DFT results

| compound | space group | system | functional | lowest zone-center optical phonon frequency (negative if imaginary) [cm-1] |
|---|---|---|---|---|
| rhombohedral F<sub>6</sub>InZn | R-3 | shear strain of +3.6% between the [0001] and [1-100] directions | PET-MAD-S 1.6 (machine-learned potential) | 122.6 |
| tetragonal CdCl<sub>2</sub>F<sub>2</sub>Rb<sub>2</sub> | I4/mmm | pressurized to 1.5 GPa | AM05 | 54.90 |
| rhombohedral ILiMgTe | R3m | - | DFT-LDA | 31.49 |
| orthorhombic InN<sub>7</sub>Sc<sub>6</sub> | Immm | - | HSE | 108.2 |